First-principles data

the gas-phase protolysis Al(CH3)ClF + HF → AlClF2 + CH4 by transition-state theory with Eckart tunneling on CCSD(T)//ωB97X-D3(BJ) (remark: the same calculation in ωB97M-V missed its lab check on rates; overstated, as the saddle lies below the reactants) => common logarithm of the high-pressure limiting rate coefficient in cm³ molecule⁻¹ s⁻¹ at 100 °C -11.7, common logarithm of the high-pressure limiting rate coefficient in cm³ molecule⁻¹ s⁻¹ at 200 °C -12.0, common logarithm of the high-pressure limiting rate coefficient in cm³ molecule⁻¹ s⁻¹ at 300 °C -12.2, common logarithm of the high-pressure limiting rate coefficient in cm³ molecule⁻¹ s⁻¹ at 400 °C -12.3
gas-phase ligand-exchange reaction TaH$_2$(CH$_3$)Cl$_2$ + SiH$_4$ → TaH$_3$Cl$_2$ + SiH$_3$CH$_3$ by transition-state theory with Eckart tunneling on PW6B95-D3(BJ)//ωB97X-D3(BJ) (remark: not checked against measurements) => common logarithm of the high-pressure limiting rate coefficient in cm³ molecule⁻¹ s⁻¹ at 100 °C -25.5, common logarithm of the high-pressure limiting rate coefficient in cm³ molecule⁻¹ s⁻¹ at 200 °C -23.1, common logarithm of the high-pressure limiting rate coefficient in cm³ molecule⁻¹ s⁻¹ at 300 °C -21.5, common logarithm of the high-pressure limiting rate coefficient in cm³ molecule⁻¹ s⁻¹ at 400 °C -20.3